Simulation summary

Q: What does DFT-r2SCAN give for CW in P-6m2, #187 (WC structure, sheared on the (0001) plane in the [1-100] direction with 4 GPa superimposed hydrostatic pressure, other stresses relaxed, stress and strain measured from the pressurized state)?
A: The shortest W-C distance (among the unstrained crystal's neighbours, at the highest stress) is 2.07 Å and the longest W-C distance (among the unstrained crystal's neighbours, at the highest stress) is 2.48 Å.